DFT results

| Crystal | Symmetry | Functional | E_form [eV/atom] |
|---|---|---|---|
| hexagonal Zn2InAlO5 | P6_3/mmc, No. 194 | DFT (LDA) | -2.25 |